When ordered Sn0.5Ge0.5Se (space group Pmn2_1) is calculated with DFT-LDA (remark: doubtful: it includes the strain energy of another functional's geometry), the formation energy from the elements is -0.30 eV atom⁻¹. When Mg2CdZn3Te6 (space group P3m1) is calculated with PET-MAD-S 1.6 (machine-learned potential), the formation energy from the elements is -0.74 eV atom⁻¹. We ran DFT (PBE) on ordered In0.5GaAl0.5Se3 (space group R3) and found that its formation energy from the elements is -0.49 eV atom⁻¹. We ran DFT (PBEsol) on VMoGeSi3 (space group Amm2) and found that its formation energy from the elements is -0.46 eV atom⁻¹. We ran DFT (PBEsol) on In2PSb (space group R3m) and found that its formation energy from the elements is -0.08 eV atom⁻¹. We ran DFT (PBEsol) on GeHfO4 (space group Cmmm) and found that its formation energy from the elements is -2.65 eV atom⁻¹. When Hf2VTiN4 (space group Cmmm) is calculated with DFT-LDA (remark: doubtful: it includes the strain energy of another functional's geometry), the formation energy from the elements is -2.19 eV atom⁻¹. We ran SevenNet-0 (machine-learned potential) on RuCoNiSi6 (space group P3m1) and found that its formation energy from the elements is -0.43 eV atom⁻¹.